1. Cu4Zn5 (space group I4/mmm), (001) plane strained biaxially by -1%: GGA-PBEsol density of states N(E) averaged over approximately EF ± 0.2 eV 0.224 states/eV per atom, mean in-plane normal stress in the tension-positive convention -0.499 GPa